crystal, symmetry, functional, result
cesium actinium selenide Cs2AcSe2, "R-3m, No. 166", r2SCAN+rVV10, depth of a free layer's highest filled level below the vacuum's 2.57 eV; step in the vacuum level across a free layer 0.00 eV; calculated excess of a free layer's band gap over the crystal's 0.00 eV; net moment of a free layer 0 μB per nm²; exfoliation energy 21.1 meV/Å²
Ta5C2PS2, "P3m1, No. 156", r2SCAN+rVV10, depth of a free layer's highest filled level below the vacuum's 5.73 eV; step in the vacuum level across a free layer 0.57 eV; calculated excess of a free layer's band gap over the crystal's 0.00 eV; net moment of a free layer 0 μB per nm²; exfoliation energy 27.0 meV/Å²
lanthanum iridium iodide LaIrI, "P-3m1, No. 164", r2SCAN+rVV10, depth of a free layer's highest filled level below the vacuum's 4.71 eV; step in the vacuum level across a free layer 0.00 eV; calculated excess of a free layer's band gap over the crystal's 0.00 eV; net moment of a free layer 0 μB per nm²; exfoliation energy 13.6 meV/Å²
SrGaCl, P-3m1, r2SCAN+rVV10, depth of a free layer's highest filled level below the vacuum's 4.30 eV; step in the vacuum level across a free layer 0.00 eV; calculated excess of a free layer's band gap over the crystal's 0.00 eV; net moment of a free layer 0 μB per nm²